Simulation summary

We ran GGA-PBEsol on the V_Zn[0] defect in monoclinic Ti₅Zn₂Ga₅ in #12 (periodic cell with 36 atoms) and found that its D(E) averaged from about 0.4 eV below to about 0.4 eV above E_F is 0.681 states/eV per atom. When the V_Ge[0] defect (next to 2 Ge and 2 Sn) in orthorhombic ordered Sn₀.₂₅Ge₀.₇₅ in #25 (supercell size: 32 atoms, chemical potential limit: Sn-rich) is calculated with GGA-PBEsol, the defect formation energy is 1.22 eV. We ran r²SCAN on the (0 1 0) surface plane of triclinic Pd₄Au₇ in #2 (film 9.7 angstroms in thickness) and found that its calculated bandgap energy is 0.00 eV. We ran PET-MAD-S 1.6 (machine-learned potential) on the (100) surface of SrTe2 in I4/mcm (13.8 Å film) and found that its surface energy σ is 0.45 J m⁻².